Calculated properties

Co3Fe5 (Cmmm), (001) in-plane biaxial strain of -0.75%; SevenNet-0 (machine-learned potential) (remark: doubtful: it relaxed to a cell whose proportions differ from the given one's by over 8%); energy relative to the unstrained structure 0.788 meV/atom; average in-plane stress (tensile positive) -1.473 GPa
Mo2WTa2 (C2/m), (001) in-plane biaxial strain of +1%; DFT-LDA; average DOS within approximately ±0.2 eV of the Fermi level 0.490 states/eV per atom